Calculations on F interstitial migration in dinickel silicide (Ni<sub>2</sub>Si) [Pnma] (slowest axis ∥ [100]) with PBEsol + harmonic transition-state theory on rescaled r2SCAN geometries and vibrations (remark: not checked against measurements; most of the impurity would be trapped at vacancies, so a measured diffusivity would be lower) yield a log10 of the diffusion coefficient in m²/s at 100 °C of -15.3, a log10 of the diffusion coefficient in m²/s at 400 °C of -11.5, a log10 of the diffusion coefficient in m²/s at 800 °C of -9.8, an Arrhenius activation energy E<sub>a</sub> of diffusion at 400 °C of 0.62 eV and a log10 of the diffusion pre-exponential factor D<sub>0</sub> (m²/s) at 400 °C of -6.8.
Calculations on Ca<sub>2</sub>Pd<sub>2</sub>Cd [Immm] (r2SCAN-relaxed structure, a < b < c) with r2SCAN + SOC + Boltzmann transport with a constant relaxation time (remark: the same calculation in r2SCAN missed its lab check on Hall coefficients for a constant mean free path) yield an ordinary low-field Hall coefficient R<sub>H</sub> for B ∥ a at 295 K (negative for electrons) of -1.30 ×10⁻¹⁰ m³/C, a weak-field ordinary Hall coefficient at 295 K with the magnetic field along the b axis of -1.08 ×10⁻¹⁰ m³/C, a low-field ordinary Hall coefficient R<sub>H</sub> at 295 K for B ∥ c of -1.67 ×10⁻¹⁰ m³/C and an ordinary R<sub>H</sub> at 295 K (low-field limit, directional average, negative if electron-like) of -1.35 ×10⁻¹⁰ m³/C.